DFT-r2SCAN gives a fluorine substitutional on oxygen (F_{O}) in monoclinic NaO4I (C2/c, #15) (1 in 16) a lattice constant a of 7.427 Å, a lattice constant b of 11.74 Å, a lattice constant c of 5.267 Å, a mean distance from the doped site to its nearest neighbour of 2.199 Å and a change in volume per atom of 1.138 %.

rVV10 predicts that the (100) face of orthorhombic CoB (cobalt monoboride) (Pnma, #62) (5.1 Å film) has a work function of 4.63 eV.

DFT-r2SCAN predicts that the (100) face of orthorhombic Ni3Sn (Pmmn, #59) (10.5 Å film) has a work function of 4.80 eV.

DFT-PBEsol predicts that the (001) face of orthorhombic MgZr2O5 (Cmcm, #63) (15.6 Å film) has a mean distance to the nearest neighbour of 1.981 Å, a distance between the film's outermost nuclei of 14.53 Å and a shortest distance between two atoms of 1.822 Å.

DFT-PBEsol gives a neutral As-on-Al antisite (site 1 of 2) in Al2BAs3 (P3m1) (24-atom cell) a computed gap between filled and empty levels of 0.000 eV.

DFT-PBE predicts that the (0001) face of rhombohedral Y2O3 (yttrium oxide) (R-3c, #167) (10.0 Å film) has an electron affinity of 1.26 eV. As measured, Y2O3 (Ia-3) has an electron affinity of 1.84 eV.

MACE-MPA-0+D3(BJ) (machine-learned potential) predicts that HfZrGeTiO8 (I-4) has a volume of 10.7 Å³ per atom.

DFT-PBEsol predicts that the (11-20) surface of ZrMoN2 (P-6m2) (6.0 Å film) has a computed band gap of 0.00 eV.

SevenNet-0 (machine-learned potential) gives hexagonal MgZnNF (P-6m2, #187) a volume of 12.4 Å³ per atom.

DFT-PBE gives the (100) face of CsAuBr3 perovskite (I4/mmm, #139) (11.9 Å film) an electron affinity of 5.24 eV.

r²SCAN+D3(BJ) gives monoclinic Sc4O3Se2S (C2, #5) a computed smallest direct gap of 1.536 eV.

optB88-vdW gives a sheet of 2H-SnS2 (P-3m1) (1 layer) a cleavage energy of 0.38 J/m².

DFT-PBEsol predicts that a strontium substitutional on lanthanum (Sr_{La}) in rhombohedral Mg2LaTaO6 (R-3, #148) (1 in 4) has a substitution energy of 3.63 eV.

DFT-PBEsol predicts that the (10-10) surface of Fe2Ni (P-3m1) (7.0 Å film) (remark: doubtful: it includes the strain energy of another functional's geometry) has a surface energy of 2.17 J/m².

DFT-PBEsol gives the (010) face of orthorhombic strontium fluoride (5.7 Å film) a mean distance to the nearest neighbour of 2.355 Å, a distance between the film's outermost nuclei of 4.905 Å and a shortest distance between two atoms of 2.318 Å.

HSE06@PBE gives wurtzite ZnO (P63mc) a computed widest gap near the Fermi level of 2.573 eV and a computed gap between filled and empty levels of 2.573 eV. As measured, it has a band gap of 3.4 eV (0 K).

DFT-r2SCAN gives tetragonal AgCuIn4 (I422, #97) a volume of 20.9 Å³ per atom.

DFT-PBE predicts that cubic Pd3Au (Fm-3m, #225) (remark: doubtful) has a density of states within about 0.4 eV of the Fermi level of 1.036 states/eV per atom.

DFT-PBE predicts that monoclinic Hf5N5O2 (C2/m, #12) has a volume of 11.7 Å³ per atom.

DFT-PBE gives MnCoAlSi (F-43m) a volume of 11.1 Å³ per atom.

PET-OMat-S (machine-learned potential) gives orthorhombic Fe2CoNi (Pmmm, #47) a bulk modulus of 148 GPa.

DFT-PBEsol predicts that NaLi5 (P-3m1) has a density of 0.702 g/cm³, a mean distance to the nearest neighbour of 2.994 Å, a lattice constant a of 5.033 Å, a lattice constant c of 6.225 Å, a mean distance from Li to its 8 nearest neighbours of 3.087 Å and a mean distance from Na to its 8 nearest neighbours of 3.124 Å.

SevenNet-l3i5 (machine-learned potential) predicts that a two-dimensional (2D) nanosheet of In2GaSe2S has an energy of mixing from In3Se2S and Ga3Se2S as such sheets of 11.76 meV/atom.

MACE-MPA-0 (machine-learned potential) predicts that monoclinic ordered ZrSi1.25Ge0.75 (Cm, #8) has an energy of formation of -0.63 eV per atom.